Computed values

La$_{3}$Ru$_{7}$ (space group P321, No. 150) was studied in PET-MAD, harmonic, on a structure that the potential relaxed and DFT didn't, where its lowest zone-center optical phonon frequency (MLIP, imaginary shown as negative) equals 7 cm^-1, its highest zone-centre mode wavenumber from an ML force field neglecting LO/TO splitting equals 267 cm^-1, its phonon ω$_{min}$ over cell-doubling q (ML potential, < 0 if imaginary) equals -15 cm^-1, its most negative phonon frequency (MLIP, 0 if no imaginary modes) equals -15 cm^-1 and its MLIP maximum phonon frequency equals 267 cm^-1. Ba$_{2}$Ag$_{4}$O$_{3}$ (space group Cmcm, No. 63) was studied in PET-MAD, harmonic, on a structure that the potential relaxed and DFT didn't, where its lowest zone-center optical phonon frequency (MLIP, imaginary shown as negative) equals 26 cm^-1, its highest zone-centre mode wavenumber from an ML force field neglecting LO/TO splitting equals 506 cm^-1, its phonon ω$_{min}$ over cell-doubling q (ML potential, < 0 if imaginary) equals -29 cm^-1, its most negative phonon frequency (MLIP, 0 if no imaginary modes) equals -29 cm^-1 and its MLIP maximum phonon frequency equals 506 cm^-1. PdHf$_{2}$O$_{5}$ (space group C2, No. 5) was studied in PET-MAD, harmonic, on a structure that the potential relaxed and DFT didn't, where its lowest zone-center optical phonon frequency (MLIP, imaginary shown as negative) equals 29 cm^-1, its highest zone-centre mode wavenumber from an ML force field neglecting LO/TO splitting equals 779 cm^-1, its phonon ω$_{min}$ over cell-doubling q (ML potential, < 0 if imaginary) equals 11 cm^-1, its most negative phonon frequency (MLIP, 0 if no imaginary modes) equals 0 cm^-1, its MLIP maximum phonon frequency equals 786 cm^-1 and its average vibrational frequency calculated with a machine-learned force field equals 356 cm^-1. ZrNbSi$_{2}$ (space group P2$_{1}$/c, No. 14) was studied in PET-MAD, harmonic, on a structure that the potential relaxed and DFT didn't, where its lowest zone-center optical phonon frequency (MLIP, imaginary shown as negative) equals 44 cm^-1, its highest zone-centre mode wavenumber from an ML force field neglecting LO/TO splitting equals 426 cm^-1, its phonon ω$_{min}$ over cell-doubling q (ML potential, < 0 if imaginary) equals 22 cm^-1, its most negative phonon frequency (MLIP, 0 if no imaginary modes) equals 0 cm^-1, its MLIP maximum phonon frequency equals 426 cm^-1 and its average vibrational frequency calculated with a machine-learned force field equals 239 cm^-1. Ti$_{3}$NbGe$_{2}$ (space group Pmm2, No. 25) was studied in PET-MAD, harmonic, on a structure that the potential relaxed and DFT didn't, where its lowest zone-center optical phonon frequency (MLIP, imaginary shown as negative) equals 88 cm^-1, its highest zone-centre mode wavenumber from an ML force field neglecting LO/TO splitting equals 329 cm^-1, its phonon ω$_{min}$ over cell-doubling q (ML potential, < 0 if imaginary) equals 46 cm^-1, its most negative phonon frequency (MLIP, 0 if no imaginary modes) equals 0 cm^-1, its MLIP maximum phonon frequency equals 361 cm^-1 and its average vibrational frequency calculated with a machine-learned force field equals 204 cm^-1. Ni2ZrS4 (space group I41/a) was studied in PET-MAD, harmonic, on a structure that the potential relaxed and DFT didn't, where its lowest zone-center optical phonon frequency (MLIP, imaginary shown as negative) equals 117 cm^-1, its highest zone-centre mode wavenumber from an ML force field neglecting LO/TO splitting equals 410 cm^-1, its phonon ω$_{min}$ over cell-doubling q (ML potential, < 0 if imaginary) equals 68 cm^-1, its most negative phonon frequency (MLIP, 0 if no imaginary modes) equals 0 cm^-1, its MLIP maximum phonon frequency equals 410 cm^-1 and its average vibrational frequency calculated with a machine-learned force field equals 249 cm^-1. CsInTe2 (space group C2/c) was studied in a learned potential, harmonic, on a structure that the potential relaxed and DFT didn't, where its lowest zone-center optical phonon frequency (MLIP, imaginary shown as negative) equals 8 cm^-1, its highest zone-centre mode wavenumber from an ML force field neglecting LO/TO splitting equals 193 cm^-1, its phonon ω$_{min}$ over cell-doubling q (ML potential, < 0 if imaginary) equals 3 cm^-1, its most negative phonon frequency (MLIP, 0 if no imaginary modes) equals 0 cm^-1, its MLIP maximum phonon frequency equals 194 cm^-1 and its average vibrational frequency calculated with a machine-learned force field equals 88 cm^-1. Pd$_{3}$AgGe (space group P4/nmm, No. 129) was studied in PET-MAD, harmonic, on a structure that the potential relaxed and DFT didn't, where its lowest zone-center optical phonon frequency (MLIP, imaginary shown as negative) equals 66 cm^-1, its highest zone-centre mode wavenumber from an ML force field neglecting LO/TO splitting equals 249 cm^-1, its phonon ω$_{min}$ over cell-doubling q (ML potential, < 0 if imaginary) equals 33 cm^-1, its most negative phonon frequency (MLIP, 0 if no imaginary modes) equals 0 cm^-1, its MLIP maximum phonon frequency equals 249 cm^-1 and its average vibrational frequency calculated with a machine-learned force field equals 142 cm^-1.